Calculated properties

TaW in #8 by r²SCAN => volume 16.8 Å^3/atom
AuCo4Hf in #216 by r²SCAN => volume 13.3 Å^3/atom
PPt2Zr6 in #189 by r²SCAN => volume 19.8 Å^3/atom
CuS7SnTb3 in #173 by r²SCAN => volume 21.5 Å^3/atom